First-principles data

Crystal	Space group	Case	experiment	Functional	Remark	Result
Ni2RuPtSi4	Pm	-	-	DFT (r2SCAN)	-	electronic density of states near the Fermi level (within about 0.2 eV) 0.216 states/eV per atom
Na	Im-3m	-	shear modulus 2.53 GPa, Young's modulus 6.8 GPa (bcc, 298 K), C11 7.59 GPa (single crystal, 298 K), C12 6.3 GPa (cubic, single crystal, 298 K, adiabatic)	AM05	-	electronic density of states near the Fermi level (within about 0.2 eV) 0.434 states/eV per atom; mean Fermi speed 11.34 10⁵ m/s; G_VRH 4.51 GPa; modulus of elasticity (Hill average) 11.70 GPa; C11 12.69 GPa; C12 8.00 GPa
TaWSe2Te2	P3m1	P = 2 GPa	-	optB88-vdW	-	electronic density of states near the Fermi level (within about 0.2 eV) 0.509 states/eV per atom
NbCr3N4	P4/mmm	at the lattice parameters of Ti3NbN4	-	revPBE	-	electronic density of states near the Fermi level (within about 0.2 eV) 0.363 states/eV per atom; degree of spin polarisation around EF 20.49 %; largest atomic spin magnetic moment 2.815 μ_B
MoPtTe4	P-3m1	-	-	DFT (PBEsol)	doubtful	electronic density of states near the Fermi level (within about 0.2 eV) 0.530 states/eV per atom
C40 niobium disilicide	-	+3% [1-100] uniaxial strain, lateral dimensions fixed	-	DFT (r2SCAN)	-	electronic density of states near the Fermi level (within about 0.2 eV) 0.354 states/eV per atom
PtNbSe2Te2	P2/m	-	-	DFT (PBE)	-	electronic density of states near the Fermi level (within about 0.2 eV) 0.559 states/eV per atom
NbP (niobium monophosphide)	P63/mmc	initialized in the NiAs-type phase	-	DFT (PBE)	-	electronic density of states near the Fermi level (within about 0.2 eV) 0.425 states/eV per atom; energy relative to the I41md phase 54.79 meV/atom
Sn2CuAu	P-6m2	under biaxial strain of +1.6% in the (0001) plane	-	DFT (PBE)	-	electronic density of states near the Fermi level (within about 0.2 eV) 0.365 states/eV per atom; ΔE vs. the undeformed cell 4.005 meV/atom; average in-plane stress (σxx + σyy)/2 (tensile > 0) 1.992 GPa
MgFeO2	R-3m	+1.6% biaxial strain in the (0001) plane	-	DFT (r2SCAN)	-	electronic density of states near the Fermi level (within about 0.2 eV) 0.441 states/eV per atom; mean Fermi speed 2.025 10⁵ m/s; degree of spin polarisation around EF -100 %; largest atomic spin magnetic moment 3.636 μ_B
Ti2BaKO6	P4/mmm	under biaxial strain of +2.4% in the (001) plane	-	WC	-	electronic density of states near the Fermi level (within about 0.2 eV) 0.488 states/eV per atom
HfVSe4	P2/m	+1.5% biaxial strain in the (100) plane	-	DFT (PBEsol)	doubtful: the average over energy may be far from the value at the Fermi level itself, and can even change the other way	electronic density of states near the Fermi level (within about 0.2 eV) 0.487 states/eV per atom; degree of spin polarisation around EF 75.72 %
NiPdPt2Si4	Pm	under biaxial strain of -1.2% in the (100) plane	-	DFT (PBE)	-	electronic density of states near the Fermi level (within about 0.2 eV) 0.294 states/eV per atom; ΔE vs. the undeformed cell 3.833 meV/atom; average in-plane stress (σxx + σyy)/2 (tensile > 0) -3.303 GPa
Co5Ir	Cmmm	-	-	DFT (LDA)	-	electronic density of states near the Fermi level (within about 0.2 eV) 1.631 states/eV per atom; degree of spin polarisation around EF -9.46 %; largest atomic spin magnetic moment 1.316 μ_B
Pt2NbSe6	P-3m1	under +1.8% shear between [1-100] and [0001]	-	optB88-vdW	-	electronic density of states near the Fermi level (within about 0.2 eV) 0.365 states/eV per atom
WNbO4	Cmmm	-	-	rev-vdW-DF2	-	electronic density of states near the Fermi level (within about 0.2 eV) 0.504 states/eV per atom
SnTe (stannous telluride)	P63/mmc	initialized in the NiAs-type phase	-	DFT (PBEsol)	-	electronic density of states near the Fermi level (within about 0.2 eV) 0.199 states/eV per atom; mean Fermi speed 6.666 10⁵ m/s; E − E_rocksalt 57.43 meV/atom
NbTiO4	I-4m2	-	-	DFT (PBE)	-	electronic density of states near the Fermi level (within about 0.2 eV) 0.583 states/eV per atom; degree of spin polarisation around EF 71.54 %; largest atomic spin magnetic moment 0.355 μ_B
Sr2CuO3	Immm	+1.5% uniaxial strain along [010], other dimensions held	-	DFT (r2SCAN)	-	electronic density of states near the Fermi level (within about 0.2 eV) 0.116 states/eV per atom; ΔE vs. the undeformed cell 1.867 meV/atom; tension-positive uniaxial stress 2.982 GPa
RuAs	Pnma	-3% uniaxial strain along [001]	-	DFT (PBEsol)	-	electronic density of states near the Fermi level (within about 0.2 eV) 0.793 states/eV per atom; ΔE vs. the undeformed cell 5.733 meV/atom; tension-positive uniaxial stress -3.557 GPa
B2 cobalt monoaluminide	Pm-3m	-	-	DFT (r2SCAN)	-	electronic density of states near the Fermi level (within about 0.2 eV) 0.355 states/eV per atom; mean Fermi speed 3.290 10⁵ m/s
BAlSb2	P3m1	-	-	PBEsol+D3(BJ)	-	electronic density of states near the Fermi level (within about 0.2 eV) 0.108 states/eV per atom
NbMoN2	P3m1	at 8 GPa	-	DFT (PBEsol)	-	electronic density of states near the Fermi level (within about 0.2 eV) 0.610 states/eV per atom; mean Fermi speed 3.091 10⁵ m/s
hexagonal tungsten monocarbide	P-6m2	under +3.6% shear between [1-100] and [11-20]	-	rev-vdW-DF2	-	electronic density of states near the Fermi level (within about 0.2 eV) 0.137 states/eV per atom; ΔE vs. the undeformed cell 9.991 meV/atom; σ_shear 8.739 GPa
Ta	Im-3m	-	shear modulus 69 GPa (0 K), Young's modulus 186 GPa (bulk), C11 261 GPa (cubic, single crystal, 298 K, adiabatic), C12 161 GPa (bcc, single crystal, 298 K)	DFT (r2SCAN)	-	electronic density of states near the Fermi level (within about 0.2 eV) 1.267 states/eV per atom; mean Fermi speed 6.116 10⁵ m/s; G_VRH 63.49 GPa; modulus of elasticity (Hill average) 172.3 GPa; C11 269.0 GPa; C12 166.2 GPa
TaNi3Cu3Ga	Pmmm	at 4 GPa	-	optB88-vdW	-	electronic density of states near the Fermi level (within about 0.2 eV) 0.982 states/eV per atom
MoC (molybdenum monocarbide)	P63/mmc	at the lattice parameters of MoN	-	optB88-vdW	-	electronic density of states near the Fermi level (within about 0.2 eV) 0.328 states/eV per atom; mean Fermi speed 4.373 10⁵ m/s
Ti2Zr	P6/mmm	under biaxial strain of +1% in the (0001) plane	-	DFT (PBE)	-	electronic density of states near the Fermi level (within about 0.2 eV) 1.084 states/eV per atom; mean Fermi speed 2.381 10⁵ m/s
SiC (carborundum)	P-6m2	-	-	DFT (r2SCAN)	-	electronic density of states near the Fermi level (within about 0.2 eV) 0.270 states/eV per atom; mean Fermi speed 11.41 10⁵ m/s
VMoTiN3	Imm2	P = 9 GPa	-	WC	-	electronic density of states near the Fermi level (within about 0.2 eV) 0.611 states/eV per atom
CoSnO3 (cobalt metastannate)	R-3	-	-	rev-vdW-DF2	not the ground state; doubtful	electronic density of states near the Fermi level (within about 0.2 eV) 0.247 states/eV per atom
Co2PtSnO4	C2/m	under biaxial strain of -0.8% in the (001) plane	-	DFT (PBE)	-	electronic density of states near the Fermi level (within about 0.2 eV) 0.254 states/eV per atom